Computed values

Pd2Si (space group P-62m), one C atom captured by the Si monovacancy, lowest in energy of the symmetry-distinct Si sites, C–Pd coordination number 6
functional: PBEsol on rescaled r2SCAN geometries
remark: not checked against measurements
binding energy of interstitial carbon to the vacancy excluding ZPE (positive for attraction): 1.02 eV
vacancy trap binding energy for the carbon interstitial (attraction positive, r2SCAN ZPVE included): 1.05 eV

TiCo (space group Pm-3m), one C atom captured by the Ti monovacancy, C adjacent to 2 Co and 4 Ti, one Co_Ti antisite formed by Co vacating its own site
functional: RPBE on rescaled r2SCAN geometries
remark: not checked against measurements; run without spin, though r2SCAN and PBEsol would make the crystal ferromagnetic; the whole cell distorts, so it may depend much on the cell's size; the whole cell distorts around the lone vacancy, so it may depend much on the cell's size; a site further from the vacancy may bind it more; the lone vacancy reconstructs, with one Co atom moved from its own site to a site of Ti
binding energy of interstitial carbon to the vacancy excluding ZPE (positive for attraction): 0.07 eV
vacancy trap binding energy for the carbon interstitial (attraction positive, r2SCAN ZPVE included): 0.07 eV